Calculated properties

the reaction CH2CH* → C2H2* + H* on N-terminated ε-TaN(10-11) / r2SCAN+rVV10//rev-vdW-DF2 (remark: not checked against measurements) / reaction energy (each species adsorbed separately) -0.91 eV
gas-phase HCl activation by MoI4 through oxidative addition to yield MoHClI4 / transition-state theory with Eckart tunneling on r2SCAN-D4//ωB97X-D3(BJ) (remark: the same calculation in ωB97M-V missed its lab check on rates; needs a change of spin, so may be far slower; may be far slower at low pressure; a path in another spin may be far faster) / log10 of the rate constant in cm³ molecule⁻¹ s⁻¹ (100 °C, singlet path, high-pressure limit) -28.7 / log10 of the rate constant in cm³ molecule⁻¹ s⁻¹ (200 °C, singlet path, high-pressure limit) -25.3 / log10 of the rate constant in cm³ molecule⁻¹ s⁻¹ (300 °C, singlet path, high-pressure limit) -23.1 / log10 of the rate constant in cm³ molecule⁻¹ s⁻¹ (400 °C, singlet path, high-pressure limit) -21.5
an isolated pair of neutral Ne and Ca atoms, lowest electronic state found, relative to the separate atoms / scalar-relativistic PBE0 (remark: not checked against measurements) / interaction energy (0.125 Å apart) 10090.3 eV / interaction energy (0.15 Å apart) 7393.3 eV / interaction energy (0.2 Å apart) 4291.5 eV / interaction energy (0.25 Å apart) 2687.2 eV / interaction energy (0.3 Å apart) 1798.1 eV / interaction energy (0.35 Å apart) 1275.2 eV
amorphous InGaZnO4 of low density (5.53 g/cm³), O atom (bonded to 3 In and 1 Zn; 3.26 Å from the defect) at an O vacancy (charge 0; the missing O was bonded to 2 Ga and 3 Zn; nearest metals Zn at 1.7 Å, Ga at 1.7 Å, Ga at 2.3 Å, Zn at 2.4 Å and Zn at 2.5 Å) / LAK on r2SCAN geometries (remark: such values missed their lab check; a learned potential made the glass; the sign means little, as η is near 1) / quadrupole coupling C_Q of ¹⁷O 0.83 MHz
the reaction SiHCl2* → SiHCl* + Cl* on Mo(321) / harmonic transition-state theory on r2SCAN+rVV10//rev-vdW-DF2 (remark: the same calculation in rev-vdW-DF2 missed its lab check on barriers) / log10 of the forward rate constant in s⁻¹ (200 °C) 12.3 / log10 of the forward rate constant in s⁻¹ (300 °C) 12.4 / log10 of the forward rate constant in s⁻¹ (400 °C) 12.4 / log10 of the backward rate constant in s⁻¹ (300 °C, per site at unit coverages) 1.7
adsorbed BF2 on Ir(111) / RPBE//rev-vdW-DF2 (remark: the same calculation in rev-vdW-DF2 missed its lab check) / formation energy (against HF(g), BH3(g) and H2(g)) -3.14 eV
GeO2 with an amorphous structure, reaction Ge-O + HF → Ge-F + H-O of one molecule with one Ge-O bond, pre-reaction complex at one 1.73 Å bond chosen for a low-energy transition state, attacked Ge bonded to 4 O, leaving O bonded to 2 Ge, Ge–O–Ge angle 130° / r2SCAN+rVV10 (remark: a learned potential made the glass) / Bader charge of the attacked Ge 2.53 e / Bader charge of the leaving O -1.27 e / Bader charge of the molecule's F -0.80 e / Bader charge of the transferred H 0.75 e
decomposition of surface-bound CH3CHNCH3 to surface-bound CH3CNCH3 and hydrogen adatom on Ru(10-11) / rev-vdW-DF2 / C-H distance in the transition state (breaking bond) 1.48 Å / magnitude of the transition state's imaginary frequency (rigid slab) 652 cm-1 / net Bader charge on the adsorbate in the transition state -0.51 e / zero-point correction to the forward barrier -0.07 eV
Li2PdGa (F-43m), at the r2SCAN equilibrium geometry / PBEsol + Boltzmann transport with a constant mean free path (remark: not checked against measurements) / transverse orbital magnetoresistance Δρ/ρ (averaged over three axes, with field times mean free path at 100 T nm) 0.38 % / transverse orbital magnetoresistance Δρ/ρ (averaged over three axes, with field times mean free path at 1000 T nm) 17 % / longitudinal orbital magnetoresistance Δρ/ρ (averaged over three axes, with field times mean free path at 100 T nm) 0.17 % / longitudinal orbital magnetoresistance Δρ/ρ (averaged over three axes, with field times mean free path at 1000 T nm) 6.2 %
gas-phase reaction NCl2 → NCl + Cl / a collision-limit estimate on ωB97M-V//PBE0-D3(BJ) (remark: not checked against measurements) / log10 of an upper bound on the high-pressure rate constant in s⁻¹ (200 °C) -5.2 / log10 of an upper bound on the high-pressure rate constant in s⁻¹ (300 °C) -1.5 / log10 of an upper bound on the high-pressure rate constant in s⁻¹ (400 °C) 1.1
RuAl (Pm-3m), freestanding [111]-oriented nanowire, 0.81 nm in diameter,, periodic Al10Ru10 cell of 20 atoms, current parallel to the wire at 300 K, weighted by atomic-sphere projections / r²SCAN (remark: magnetic here, unlike the bulk, perhaps spuriously; functionals differ widely on its moments; another spin state competes; very sensitive to the Fermi level) / share of the ballistic conductance (on the undercoordinated atoms) 84.0 %
Si3Ge (P-4m2) with a substitutional Al concentration of 7.5×10²⁰/cm³ (2.08% of Si lattice sites), ordered alloy, periodic array of neutral dopants, site beside 2 Si and 2 Ge, at the undoped r2SCAN lattice, site symmetry mm2, no spin-orbit coupling / TASK on r2SCAN geometries (remark: not checked against measurements; another form is close in energy, and other methods may prefer it) / dopant scattering potential for holes (rms matrix element times cell volume, between states 0.57 Å⁻¹ apart and 0.32 eV from the band edge) 85 eV Å³
rhodium cluster containing 2 atoms on alpha-cristobalite SiO2(101), single silanol density 4.9 per nm², lowest-energy structure found, unreacted with the surface / rev-vdW-DF2 (remark: the same calculation in r2SCAN+rVV10 missed its lab check; rests on an intact structure that is metastable against reacting with the surface) / energy per atom relative to the bulk metal 3.87 eV / binding energy per atom against free atoms (positive if bound) 2.24 eV
anatase TiO2 (I41/amd), Sc on Ti's site / HSE06 (remark: not checked against measurements) / highest stable charge 3 e / lowest stable charge -1 e
Si, Na_{i}–Pt_{Si} center, total spin moment of 0 μB in the +1 charge state and 1 μB in the 0 charge state / DD-r2SCAN + one-dimensional multiphonon theory with HSE06 coupling (remark: the spin is unsure; the carrier changes its orbital on the way; from an extrapolated curve; other routes probably dominate; such values missed their lab check badly, and real capture can be far faster) / direct multiphonon capture cross-section at 300 K (electron capture at charge +1) 5e-22 cm²
amorphous Al2O3 with 7.2 OH/nm², reaction Mo(CO)6 → Mo(CO)5* + CO at a full inhibitor layer of methanethiol (bound by MeSH + OH* → CH3S* + H2O; 4.5 per nm²), 1.11 nm² supercell, gas pressure 10 Pa / transition-state theory on r2SCAN+rVV10 (remark: not checked against measurements; from a constrained structure, not a true saddle; one patch of a glass that a learned potential made; the slab has a lower form; with estimated vibrations) / log10 of the prefactor of the reaction from the adsorbed state in s⁻¹ (250 °C) 12.9 / log10 of the rate constant of the reaction from the adsorbed state in s⁻¹ (250 °C) -14.9
β-Ga2O3 (C2/m), point defect N_{i}, charge 0, spin 1/2, about C1 symmetry, nucleus: O with 3 Ga at 1.83 to 1.97 Å, 3.63 Å from the atom with the most spin / PBEsol on HSE06 geometries / isotropic ¹⁷O hyperfine coupling a -10.5 MHz / axial ¹⁷O hyperfine coupling b (A∥ = a + 2b) -2.71 MHz / quadrupole coupling eQVzz/h of ¹⁷O 4.85 MHz / net spin on the atom (in its Voronoi cell) 0.016 electrons
dissociation of gas-phase NiBr(NH2)⁺ into Ni(NH2)⁺ and Br / ωB97M-V//ωB97X-D3(BJ) (remark: not checked against measurements; a ground state's spin is unsure; spin-contaminated) / dissociation energy at 0 K 1.74 eV
GaN (P63mc) with Sn on 6.25% of the Ga sites (2.7×10²¹ cm⁻³), periodic array of neutral dopants, at the undoped r2SCAN lattice, no spin-orbit coupling / LAK on r2SCAN geometries (remark: the same calculation in HSE06 missed its lab check; the Fermi level is uncertain) / Fermi level above the valence band edge 4.130 eV / rise of the absorption edge 1.747 eV
Al-doped rutile TiO2 with 2 Al replacing Ti and 1 O vacancy per 16 formula units, lowest arrangement found, (110) film strained 50% of the way to the lattice of MoO2, space group Cm, the ideal rutile cell's axes a ≤ b, single domain at 0 K and fixed strain / PBEsol (remark: the same calculation in r2SCAN+rVV10 missed its lab check; the rutile cell can't hold a distortion that may lower it; for one orientation of the dopants; the cell is polar, so this may be a frozen ferroelectric's response; undoped rutile TiO2 comes out much too soft) / lowest principal static permittivity 73.2 / middle principal static permittivity 164 / highest principal static permittivity 196
gas-phase EI fragmentation pathway SiFClBrI + e⁻ → SiFClI + Br⁺ + 2e⁻ / B2GP-PLYP-D3(BJ)//ωB97X-D3(BJ) (remark: not checked against measurements) / thermochemical threshold energy at 0 K 15.53 eV
LuNiSn4 (Cmmm), structure optimized with r2SCAN, axes chosen so that b > c > a / LAK + Boltzmann transport with a constant relaxation time (remark: the same calculation in r2SCAN missed its lab check on Hall coefficients for a constant mean free path; a component's sign depends on the scattering that is assumed; so anisotropic that a polycrystal's value can lie far from the mean) / ordinary weak-field Hall coefficient at 295 K (negative if electron-like) (field along a) 9.80 ×10⁻¹⁰ m³/C / ordinary weak-field Hall coefficient at 295 K (negative if electron-like) (field along b) -0.592 ×10⁻¹⁰ m³/C / ordinary weak-field Hall coefficient at 295 K (negative if electron-like) (field along c) 8.91 ×10⁻¹⁰ m³/C / ordinary weak-field Hall coefficient at 295 K (negative if electron-like) (averaged over directions) 6.04 ×10⁻¹⁰ m³/C
Ag/Cu(111) (single adatom, B step, triangular microfacet) / RPBE (remark: the same calculation in r2SCAN+rVV10 missed its lab check on metal adatoms) / adsorption energy at the step's foot, from the free atom (negative if bound) -2.186 eV
amorphous Si3N4 functionalized with NH2 (4.3/nm²) and NH (4.3/nm²), etch step (*N)SiF3 + H2O(g) → *NH + SiF3(OH)(g) (H2O breaking the last Si-N back bond; once the site has reacted with 2 HF; the site also has a dative bond to *NH2), scission of the 1.73 Å bond at five-coordinate Si, initially bound to F (1.61, 1.61, 1.63 Å) and N (1.73, 2.15 Å), 1.16 nm² cell / transition-state theory on rev-vdW-DF2//r2SCAN+rVV10 (remark: r2SCAN+rVV10 missed its lab check on barriers; its edge-sharing tetrahedra may be unusually reactive; one patch of a glass that a learned potential made; one site of one small amorphous model; the surface is metastable, as it has a lower form) / log10 of the rate of crossing the barrier in s⁻¹ (from the gas at 1 Torr, per free site, 25 °C) -10.8 / log10 of the rate of crossing the barrier in s⁻¹ (from the gas at 1 Torr, per free site, 250 °C) -5.7 / log10 of the rate of crossing the barrier in s⁻¹ (from the gas at 1 Torr, per free site, 600 °C) -2.8 / log10 of the rate constant of crossing the barrier in s⁻¹ (from the adsorbed state, 25 °C) -6.9 / log10 of the rate constant of crossing the barrier in s⁻¹ (from the adsorbed state, 250 °C) 0.7 / log10 of the rate constant of crossing the barrier in s⁻¹ (from the adsorbed state, 600 °C) 4.7
epitaxial V strained to the in-plane lattice of Cu(111) / rev-vdW-DF2 (remark: the same calculation in r2SCAN+rVV10 missed its lab check on wetting; the program warned about an electronic state) / binding energy per atom of the first monolayer against free atoms (positive if bound) 4.76 eV
an O vacancy with added 2 F near the interface of amorphous Al2O3 on amorphous InGaZn4O7, 6.4 Å into the amorphous InGaZn4O7 from interface 1 / HSE06 (remark: one site in one model; a lower structure may be missing; not checked against measurements) / binding energy (positive if bound) relative to 2 free F atoms (Fermi level at the VBM of amorphous InGaZn4O7) 4.81 eV / binding energy (positive if bound) relative to 2 free F atoms (Fermi level at mid-gap of amorphous InGaZn4O7) 7.29 eV
gas-phase dissociative electron attachment e⁻ + GaMe3(NMe3) → GaMe2(NMe3)⁻ + CH3 / r2SCAN-D4//ωB97X-D3(BJ) (remark: not checked against measurements) / thermochemical threshold energy at 0 K 2.71 eV
AlN, point defect As_{Al}, uncharged / r²SCAN / distance from As to N (the 3 nearest N) 1.94 Å / stretching force constant between As and N (the 3 nearest N) 8.6 eV/Å² / distance from As to N (the 4th nearest N) 2.66 Å / stretching force constant between As and N (the 4th nearest N) 0.7 eV/Å²
[NbOCl(OH)4]²⁻(aq), geometry: octahedral, multiplicity: 1 / B3LYP-D4/C-PCM with 12 explicit outer waters (remark: a species often fell apart among outer waters) / mean bond length from Nb to Cl 3.254 Å / mean bond length from Nb to oxo 1.768 Å / mean bond length from Nb to hydroxide 1.999 Å / number of hydrogen bonds donated to the outer waters 4 / number of hydrogen bonds accepted from the outer waters 10
nickeline (NiAs) (P63/mmc) / LAK (remark: not checked against measurements; the lattice has imaginary phonons at 295 K in one or more functionals) / ballistic conductance per area (across the (0001) plane) 0.965 ×10¹⁵ S/m² / ballistic conductance per area (across the (10-10) plane) 0.811 ×10¹⁵ S/m² / ballistic conductance per area (across the (11-20) plane) 0.838 ×10¹⁵ S/m² / ballistic conductance per area (across the (10-11) plane) 0.834 ×10¹⁵ S/m² / ballistic conductance per area (mean over all planes) 0.842 ×10¹⁵ S/m²
amorphous oxide with a metal composition of In:Ga:Zn = 2:2:1, O atom (bonded to 2 In and 1 Ga; 3.29 Å from the defect) at interstitial H (charge -1; as a hydroxyl; nearest metals Ga at 2.3 Å, In at 2.4 Å, In at 2.4 Å, Zn at 2.5 Å and Ga at 2.5 Å) / r²SCAN (remark: not checked against measurements; a learned potential made the glass; it may ionize in a larger cell; metals trap two of the electrons, and in HSE06 such forms are almost never as stable as charge +1; without the cell's charged background, about 0.2 eV higher per unit of positive charge; with the core hole its sign may differ) / initial-state O 1s binding-energy shift (relative to its element's mean in the defect-free film) -0.22 eV / initial-state O 1s binding-energy shift (relative to the same atom without the defect) 0.23 eV
inward hopping of N at the W (110) facet, θ_N = 5.3 nm⁻² (3 atoms/cell), least-bound atom, IS: lowest subsurface minimum at depth ≤ 2.15 Å, FS: lowest minimum at depth 2.15–4.3 Å, rest of the adlayer still adsorbed / r2SCAN+rVV10 + harmonic transition-state theory on rescaled rev-vdW-DF2 geometries and vibrations (remark: not checked against measurements) / log10 of the rate constant in s⁻¹ (200 °C) -11.8 / log10 of the rate constant in s⁻¹ (300 °C) -7.5 / log10 of the rate constant in s⁻¹ (400 °C) -4.5